- ErCuSn (P63/mmc), (11-21)-oriented surface, top layer Er, then CuSn and, on the other side, top layer CuSn, then Er: DFT (r2SCAN) mean E_surf 1.41 J/m2, half the trace of the mean surface stress tensor (tensile positive) 1.1 N/m